| Compound | Space group | Method | Remark | E_form [eV per atom] |
|---|---|---|---|---|
| intermetallic Sr2Ir | Fm-3m, cubic | rev-vdW-DF2 | doubtful: it includes the strain energy of another functional's geometry | -0.05 |